First-principles data

| crystal | system | theory | remark | result |
|---|---|---|---|---|
| near-interface Hf_Zn plus H in an a-Al2O3/a-InGaZn4O7 stack | 2.3 Å into the a-InGaZn4O7 from interface 1 | hybrid DFT (HSE06) | one site in one model; one charge is only metastable; the glass itself may hold the carrier; this method missed its lab check | +3/+2 trap level above the valence band edge of amorphous InGaZn4O7 2.64 eV |
| N replacing O near the interface of an amorphous HfO2 layer on amorphous InGaZn4O7 | 6.7 Å into the a-InGaZn4O7 from interface 1 | DFT (r2SCAN) | one site in one model; the glass itself may hold the carrier; includes a wider rearrangement of the stack; the same calculation in HSE06 missed its lab check | +3/+2 trap level above the valence band edge of amorphous InGaZn4O7 0.30 eV; +2/+1 trap level above the valence band edge of amorphous InGaZn4O7 0.77 eV; +2/0 trap level above the valence band edge of amorphous InGaZn4O7 0.74 eV; +1/-1 trap level above the valence band edge of amorphous InGaZn4O7 0.73 eV |